Simulation summary

Sr2RhAuIn4 (Amm2) / r2SCAN / shortest Rh–In bond length 2.76 Å / shortest Au–In bond length 2.85 Å / shortest Sr–Rh bond length 3.06 Å / shortest Sr–Au bond length 3.15 Å
La6Bi3SbTe2 (C2/m) / r2SCAN+rVV10 / electric field gradient V_zz at Sb 1.52 ×10²¹ V/m² / EFG asymmetry parameter η at the Sb site 0.81 / Sb quadrupolar coupling magnitude 19.9 MHz / highest-frequency Sb NQR line 5.44 MHz / electric field gradient V_zz at Te -1.58 ×10²¹ V/m² / EFG asymmetry parameter η at the Te site 0.50
chromium(III) metaphosphate (P2_1/c) / r2SCAN+U / G 41.4 GPa / elastic modulus 99.2 GPa / Poisson's ratio σ 0.20 / ρ 2.50 g/cm3 / bulk modulus of elasticity 53.5 GPa / universal anisotropy index A^U 0.50
Ba2UVO6 (R-3m) / r2SCAN+U / spin splitting between the valence band edges 2.02 eV / energy separation between the spin-up and spin-down conduction band minima 0.90 eV